DFT results

(11$\bar{2}$0)-oriented rhombohedral NaYAsBr surface [R3m], 12.4 Å thick layer
functional: r²SCAN+rVV10
CBM depth below vacuum: 2.53 eV

(11$\bar{2}$0)-oriented trigonal GeSi$_2$ surface [P$\bar{3}$m1], H-terminated 7.8 Å slab
functional: LDA
CBM depth below vacuum: 3.56 eV

(10$\bar{1}$0)-oriented hexagonal ZnSe surface, 10.4 Å thick layer
functional: GGA-PBE
CBM depth below vacuum: 3.84 eV
experiment: ZnSe (F-43m): electron affinity = 4.09 eV (300 K)

LiAlF$_4$, slab model of the (110) surface, approximately 9 Å thick
functional: HSE06@PBE
CBM depth below vacuum: 2.57 eV